At the r2SCAN level, RbPb2P5O15 (Pc) shows a Rb 4p electron count per atom (filled states) of 6.0, a VBM-referenced center of mass of the occupied Rb 4p partial DOS of -8.14 eV, a Pb 6s electron count per atom (filled states) of 1.9, a VBM-referenced center of mass of the occupied Pb 6s partial DOS of -4.74 eV, a Pb 6p electron count per atom (filled states) of 0.8 and a VBM-referenced center of mass of the occupied Pb 6p partial DOS of -3.73 eV. At the r2SCAN+rVV10 level, C₁₁H₁₄N₂O₃ (P1, triclinic) shows a N 2p electron count per atom (filled states) of 3.5 and a VBM-referenced center of mass of the occupied N 2p partial DOS of -5.55 eV. According to r2SCAN, Li₄HfRuO₆ (C2, monoclinic) has a hafnium electric field gradient (Vzz) of 5.48 ×10²¹ V/m², an EFG asymmetry (Hf) of 0.61, a Hf quadrupolar coupling constant CQ (absolute value) of 447 MHz, a maximum hafnium nuclear quadrupole resonance (NQR) frequency of 91.9 MHz, a ruthenium electric field gradient (Vzz) of 20.8 ×10²¹ V/m² and an EFG asymmetry (Ru) of 0.16. According to r2SCAN, Nb₂V₂W₃ (C2/m, monoclinic) has a magnitude of ms(V) with SOC of 0.41 μB and a total spin magnetic moment with spin-orbit coupling of 0.85 μB per formula unit. At the r2SCAN level, La₂Zn₂Si₃ (Cmcm, orthorhombic) shows an average partial charge on lanthanum by Bader partitioning of 1.38 e, an average partial charge on zinc by Bader partitioning of -0.09 e and an average partial charge on silicon by Bader partitioning of -0.86 e. At the r2SCAN level, spinel Lu₂MnS₄ shows a dE_g/dP of -49.4 meV/GPa, a calculated volume deformation potential of the band gap aV of 3.51 eV, a calculated direct band gap deformation potential ∂Eg,dir/∂ln V of 3.51 eV, a relative change in magnetic moment per unit volumetric strain, (dM/M)/(dV/V) of 0.06 and a bulk modulus of 71.0 GPa. At the r2SCAN level, YbMn₂ (Ama2, orthorhombic) shows a heat of formation of -0.03 eV/atom. According to r2SCAN, MgAg5Ga6 (C2/m) has an average Bader volume of Mg of 6.2 Å3, an average Bader volume of Ag of 19.0 Å3 and an average Bader volume of Ga of 17.9 Å3.